DFT results

Formula & Symmetry & Method & Excess enthalpy over a mechanical mixture of Pm GaAl3N3As and Pm GaAl3P3As [meV atom⁻¹] \\
\hline
Al3AsGaN2P & Pm, no. 6 & rMS-RPBEl & 10.44 \\